Computed values

DFT (r2SCAN) gives crystalline Os3Ti on amorphous Al2O3 with 4.5 O/nm² between them (remark: a learned potential made the glass) an electrode work function (WF) after interface cleavage of 4.881 eV and an ideal work of separation with unrelaxed surfaces of 2.372 J m⁻².

DFT (r2SCAN) gives largely disordered VZr in contact with a-Al2O3, with 7 interfacial O atoms per nm² (remark: a learned potential made the glass) an electrode work function (WF) after interface cleavage of 3.844 eV.

DFT (r2SCAN) predicts that crystalline Hf3VC4 in contact with a-Al2O3, with 7 interfacial O atoms per nm² (remark: a learned potential made the glass) has an electrode work function (WF) after interface cleavage of 4.882 eV.

DFT (r2SCAN) predicts that crystalline CuMo in contact with a-HfSiO4, with 2 interfacial O atoms per nm² (remark: a learned potential made the glass) has an electrode work function (WF) after interface cleavage of 4.552 eV and an ideal work of separation with unrelaxed surfaces of 1.445 J m⁻².

DFT (r2SCAN) predicts that crystalline TiN on amorphous ZrO2 with 2 O/nm² between them (remark: a learned potential made the glass) has an electrode work function (WF) after interface cleavage of 4.645 eV and an ideal work of separation with unrelaxed surfaces of 3.585 J m⁻².

DFT (r2SCAN) predicts that MgMn in contact with a-Al2O3 (remark: a learned potential made the glass) has an electrode work function (WF) after interface cleavage of 3.385 eV and an ideal work of separation with unrelaxed surfaces of 1.405 J m⁻².

DFT (r2SCAN) gives largely disordered BePd in contact with a-ZrO2, with 4.5 interfacial O atoms per nm² (remark: a learned potential made the glass) an electrode work function (WF) after interface cleavage of 4.847 eV.

DFT (r2SCAN) predicts that Hf3Pt in contact with a-Al2O3 (remark: a learned potential made the glass) has an electrode work function (WF) after interface cleavage of 3.520 eV and an ideal work of separation with unrelaxed surfaces of 3.451 J m⁻².

DFT (r2SCAN) predicts that Zn3Tl in contact with a-ZrO2 (remark: a learned potential made the glass) has an electrode work function (WF) after interface cleavage of 3.909 eV and an ideal work of separation with unrelaxed surfaces of 0.492 J m⁻².

DFT (r2SCAN) predicts that Ta3Si in contact with a-Al2O3 (remark: a learned potential made the glass) has an electrode work function (WF) after interface cleavage of 3.957 eV and an ideal work of separation with unrelaxed surfaces of 1.922 J m⁻².

DFT (r2SCAN) gives Pd3Ir in contact with a-HfO2 (remark: a learned potential made the glass) an electrode work function (WF) after interface cleavage of 4.758 eV and an ideal work of separation with unrelaxed surfaces of 1.362 J m⁻².

DFT (r2SCAN) predicts that crystalline ScZrC2 in contact with a-HfO2, with 2 interfacial O atoms per nm² (remark: a learned potential made the glass) has an electrode work function (WF) after interface cleavage of 4.230 eV and an ideal work of separation with unrelaxed surfaces of 3.435 J m⁻².